Simulation summary

polar orthorhombic HfO2 (space group 29) with cation-site Mg at 3.12% and compensating O vacancies on 1.56% of the O sublattice, clamped to the polar phase's (001) plane at +1% biaxial strain, in its own lowest orientation, one quasi-random Hf31MgO63 cell / LDA (remark: not checked against measurements) / shortest pseudocubic lattice parameter: 4.950 Å / b_pc (a_pc ≤ b_pc ≤ c_pc): 5.025 Å / max(a_pc, b_pc, c_pc): 5.226 Å
gaseous CoH(CO), name: carbonylhydridocobalt / ωB97M-V//ωB97X-D3(BJ) (remark: not checked against measurements; spin-contaminated) / vertical electron affinity (VEA): 0.74 eV